Computed values

Crystal & System & Theory & Remark & Initial-state ΔBE(O 1s) vs. the O mean in the defect-free film [eV] & Initial-state contribution to the O 1s binding energy shift, referenced to the same atom with no defect present [eV] \\
\hline
non-crystalline InGaZnO4 & O atom (bonded to 1 In, 2 Ga and 1 Zn; 3.85 Å from the defect) at an O vacancy holding one H (charge +1; as H on metal; the missing O was bonded to 1 In, 1 Ga and 2 Zn; nearest metals Zn at 2.1 Å, Ga at 2.1 Å, In at 2.1 Å, Zn at 2.3 Å and Zn at 3.3 Å) & r2SCAN & not checked against measurements; a learned potential made the glass; without the cell's charged background, about 0.2 eV higher per unit of positive charge; with the core hole its sign may differ & 0.84 & 0.18 \\